DFT results

crystal; space group; case; functional; remark; result
Y5Rh2O12; C2/m; at 16 GPa; r²SCAN; -; "length of lattice vector a 11.99 angstrom; cell length b 5.712 angstrom; c-axis lattice parameter 6.998 angstrom; density 6.113 g/cm³; average distance from each atom to its closest neighbor 2.068 angstrom; shortest Y–neighbor distance in the first coordination shell 2.204 angstrom"
Ga2AlNAs2; P-3m1, #164; -; HSE06; -; electronic density of states near the Fermi level (within about 0.2 eV) 0.255 states/eV per atom
K5CoSeO2; P4/mmm, #123; -; HSE06; doubtful: it includes the strain energy of another functional's geometry; enthalpy of formation -1.23 eV per atom
NbMo3Se7Te; P3m1, #156; +2% biaxial strain in the (0001) plane; r²SCAN+D3(BJ); -; calculated bandgap 0.00 eV